First-principles data

formula  space group  method  result
FeCuAsO6  C2/c  r2SCAN+U  rms displacement along one axis at 0 K (Cu) 0.042 Å; rms displacement along one axis at 0 K (Fe) 0.035 Å; rms displacement along one axis at 0 K (As) 0.033 Å; rms displacement along one axis at 0 K (O) 0.052 Å
alpha-PbO2  Pbcn  r²SCAN  rms displacement along one axis at 0 K (Pb) 0.029 Å; rms displacement along one axis at 0 K (O) 0.060 Å
HgCd4O5  C2/m  r²SCAN  rms displacement along one axis at 0 K (Hg) 0.034 Å; rms displacement along one axis at 0 K (Cd) 0.037 Å; rms displacement along one axis at 0 K (O) 0.063 Å
GaPtTi  P63/mmc  r²SCAN  rms displacement along one axis at 0 K (Ti) 0.045 Å; rms displacement along one axis at 0 K (Pt) 0.031 Å; rms displacement along one axis at 0 K (Ga) 0.041 Å
Ga5AgSe8  C2  r²SCAN  rms displacement along one axis at 0 K (Ag) 0.051 Å; rms displacement along one axis at 0 K (Ga) 0.045 Å; rms displacement along one axis at 0 K (Se) 0.044 Å
CuHo2Ge4O12  P-1  r²SCAN  rms displacement along one axis at 0 K (Ho) 0.031 Å; rms displacement along one axis at 0 K (Cu) 0.042 Å; rms displacement along one axis at 0 K (Ge) 0.036 Å; rms displacement along one axis at 0 K (O) 0.059 Å
Al2O3  C2/m  r²SCAN  rms displacement along one axis at 0 K (Al) 0.044 Å; rms displacement along one axis at 0 K (O) 0.053 Å
TiMg3BaN4  Cm  r²SCAN  rms displacement along one axis at 0 K (Ba) 0.037 Å; rms displacement along one axis at 0 K (Mg) 0.050 Å; rms displacement along one axis at 0 K (Ti) 0.037 Å; rms displacement along one axis at 0 K (N) 0.056 Å